Calculated properties

gas-phase reaction ZrF4 → ZrF3 + F by r²SCAN+rVV10//PBE0-D3(BJ) (remark: not checked against measurements) => ΔH_rxn at 298 K 653.9 kJ/mol
gas-phase reaction MoO2Br2 + Si(OOH)(OSiH3)3 → MoO2(OOSi(OSiH3)3)Br + HBr, second reactant: a molecular model of a hydroperoxide; surface modeled: silica by PW6B95-D3(BJ)//ωB97X-D3(BJ) (remark: not checked against measurements; the new group bends back onto the metal, which a surface may not allow) => heat of reaction ΔH at 298 K -9.6 kJ/mol
gas-phase reaction AlHF2 → AlHF + F by rev-vdW-DF2//PBE0-D3(BJ) (remark: not checked against measurements) => ΔH_rxn at 298 K 659.7 kJ/mol
the gas-phase reaction MoCl5 + cyclo[OSiH2OSiH2OSiH2] → Mo(OSiH2OSiH2OSiH2Cl)Cl4, second reactant: a molecular model of a siloxane ring of three Si; surface modeled: silica by ωB97M-V//ωB97X-D3(BJ) (remark: not checked against measurements; the new group bends back onto the metal, which a surface may not allow; the bond is only partly broken in the product) => heat of reaction ΔH at 298 K -52.9 kJ/mol, reaction Gibbs free energy (T = 100 °C, p = 1 bar) 11.8 kJ/mol, reaction Gibbs free energy (T = 200 °C, p = 1 bar) 29.0 kJ/mol, reaction Gibbs free energy (T = 300 °C, p = 1 bar) 46.0 kJ/mol, reaction Gibbs free energy (T = 400 °C, p = 1 bar) 62.7 kJ/mol
gas-phase oxidative addition Mo(CH2CHCH2)Cp(CO) + CH3OH → MoH(CH2CHCH2)(CH3O)Cp(CO) by PW6B95-D3(BJ)//ωB97X-D3(BJ) (remark: the same calculation in ωB97M-V missed its lab check on transition metals' reaction enthalpies) => heat of reaction ΔH at 298 K -50.7 kJ/mol
gas-phase reaction Ru(acac)2(CO)2 + NH3 → Ru(NH2)(acac)(CO)2 + Hacac, acac: acetylacetonato by ωB97M-V//PBE0-D3(BJ) (remark: not checked against measurements) => heat of reaction at 298 K (ΔH, negative if exothermic) 146.6 kJ/mol, reaction Gibbs energy, ΔrG, at T = 298 K and p = 1 bar 128 kJ/mol, reaction Gibbs energy, ΔrG, at T = 500 K and p = 1 bar 113 kJ/mol, reaction Gibbs energy, ΔrG, at T = 700 K and p = 1 bar 98 kJ/mol
gas-phase reaction SiCl(CH3)3 + Si(OH)3(Si(OH)3) → Si(CH3)3(Si(OH)3) + SiCl(OH)3, second reactant: a molecular model of an oxygen vacancy, which is an Si-Si bond; surface modeled: silica by ωB97M-V//ωB97X-D3(BJ) (remark: not checked against measurements) => heat of reaction ΔH at 298 K 10.0 kJ/mol, reaction Gibbs free energy (T = 100 °C, p = 1 bar) 0.6 kJ/mol, reaction Gibbs free energy (T = 200 °C, p = 1 bar) -1.6 kJ/mol, reaction Gibbs free energy (T = 300 °C, p = 1 bar) -3.7 kJ/mol, reaction Gibbs free energy (T = 400 °C, p = 1 bar) -5.7 kJ/mol
the gas-phase reaction CH3C(CH2)NH2 → CH3CCH + NH3 by r²SCAN+rVV10//PBE0-D3(BJ) (remark: not checked against measurements) => ΔH_rxn at 298 K 149.0 kJ/mol
homogeneous gas reaction in which Al(CH3)2Cl and Al(C2H5)3 swap ligands to yield Al(C2H5)(CH3)2 and Al(C2H5)2Cl by PW6B95-D3(BJ)//ωB97X-D3(BJ) (remark: not checked against measurements) => heat of reaction ΔH at 298 K -1.8 kJ/mol
the gas-phase reaction HF + Si(CH3)(OSiH3)3 → CH4 + SiF(OSiH3)3, second reactant: a molecular model of a methyl; surface modeled: a low-k organosilicate by PW6B95-D3(BJ)//ωB97X-D3(BJ) (remark: not checked against measurements) => heat of reaction ΔH at 298 K -146.1 kJ/mol
the gas-phase reaction Hf(CH3)2Cp2 + Si(OH)2(OSiH3)2 → Hf(OSi(OH)(OSiH3)2)(CH3)2Cp + CpH, second reactant: a molecular model of a geminal silanol; surface modeled: silica by PBE0-D3(BJ)//ωB97X-D3(BJ) (remark: not checked against measurements) => heat of reaction ΔH at 298 K -12.9 kJ/mol
homogeneous gas reaction in which TaBr5 and AlH(CH3)2 swap ligands to yield TaHBr4 and Al(CH3)2Br by PW6B95-D3(BJ)//ωB97X-D3(BJ) (remark: not checked against measurements) => heat of reaction ΔH at 298 K -52.5 kJ/mol